1. HfZrMoN3 (space group P-6m2), neutral Mo vacancy, 48-atom cell: DFT-PBEsol electronic DOS in a window of about ±0.4 eV centered on the Fermi energy 0.484 states/eV per atom
2. Bi1 Ti7 (space group I4/mmm), scandium incorporated on the titanium sublattice (next to 4 Bi and 8 Ti), 1 out of 28: DFT-PBEsol (remark: doubtful: it relaxed to a cell whose proportions differ from the given one's by over 8%) electronic DOS in a window of about ±0.4 eV centered on the Fermi energy 1.324 states/eV per atom
3. TaNbC2 (space group R3m), S substituting for C (site 5 of 8), 12.5% S: r²SCAN+SOC electronic DOS in a window of about ±0.4 eV centered on the Fermi energy 0.336 states/eV per atom
4. B2 Ga1 Ir5 Mg2 (space group P4/mbm), zinc incorporated on the gallium sublattice, 1 out of 4: r²SCAN+rVV10 electronic DOS in a window of about ±0.4 eV centered on the Fermi energy 0.284 states/eV per atom
5. Ca1 Ni1 Si2 (space group C2/c): vdW-DF2 electronic DOS in a window of about ±0.4 eV centered on the Fermi energy 0.419 states/eV per atom
6. C5 O3 Ti8 (space group R-3m), neutral titanium monovacancy (next to 4 C and 2 O), supercell of 32 atoms: r²SCAN-L electronic DOS in a window of about ±0.4 eV centered on the Fermi energy 0.330 states/eV per atom
7. Ba1 Mn2 Sn2 (space group I4/mmm): DFT-r2SCAN electronic DOS in a window of about ±0.4 eV centered on the Fermi energy 0.313 states/eV per atom, largest single-site spin moment (m_max) 3.935 Bohr magnetons
8. CaCu6O8 (space group Fm-3m), neutral H interstitial, 30-atom cell: DFT-r2SCAN electronic DOS in a window of about ±0.4 eV centered on the Fermi energy 0.416 states/eV per atom
9. In1 Rh4 Se8 (space group I-4m2): DFT-PBEsol electronic DOS in a window of about ±0.4 eV centered on the Fermi energy 0.552 states/eV per atom
10. Pd1 Sn1 Te4 (space group P2/m), neutral tin-on-tellurium antisite (7-fold site), supercell of 24 atoms: DFT-r2SCAN electronic DOS in a window of about ±0.4 eV centered on the Fermi energy 0.438 states/eV per atom
11. Ba1 Pt2 Zn2 (space group I4/mmm): DFT-PBEsol electronic DOS in a window of about ±0.4 eV centered on the Fermi energy 0.376 states/eV per atom
12. nickel aluminate (NiAl2O4) (space group I4_1/amd), lithium incorporated on the aluminum sublattice, 1 out of 8: DFT-r2SCAN electronic DOS in a window of about ±0.4 eV centered on the Fermi energy 0.164 states/eV per atom, spin polarization near E_F -99.83 %, total spin moment m_s of the cell 10 Bohr magnetons, largest single-site spin moment (m_max) 1.881 Bohr magnetons
13. Mg1 Rh1 Sc1 Zn1 (space group F-43m), platinum incorporated on the rhodium sublattice, 1 out of 8: DFT (LDA) electronic DOS in a window of about ±0.4 eV centered on the Fermi energy 0.612 states/eV per atom
14. Ga2 Mg1 (space group Fd-3m), neutral magnesium monovacancy, supercell of 48 atoms: DFT-PBEsol (remark: doubtful) electronic DOS in a window of about ±0.4 eV centered on the Fermi energy 0.449 states/eV per atom
15. Al1 Ti2 Zn1 (space group P4/mmm), neutral aluminum monovacancy, supercell of 32 atoms: OFR2 electronic DOS in a window of about ±0.4 eV centered on the Fermi energy 0.972 states/eV per atom
16. Al9 Nb1 Ta1 W1 (space group Fmm2), neutral tungsten-on-aluminum antisite (next to 8 Al, 2 Nb and 2 Ta), supercell of 36 atoms: HSEsol electronic DOS in a window of about ±0.4 eV centered on the Fermi energy 0.293 states/eV per atom